1. Mg3ZrCu8 (P3m1, trigonal), cobalt at the copper position (site 1 of 4), substitution level 1/24: DFT (LDA) near-Fermi-level density of states (DOS, window half-width ≈ 0.4 eV) 0.513 states/eV per atom, degree of spin polarisation around EF -9.09 %, total magnetization of the cell 1.084 μB, largest local magnetic moment (spin contribution) 0.875 μB
2. Mg2Zn3S4Se (Cm, monoclinic), (010) surface plane, t_film = 5.9 Å: DFT-HSE06 VBM depth below vacuum 6.67 eV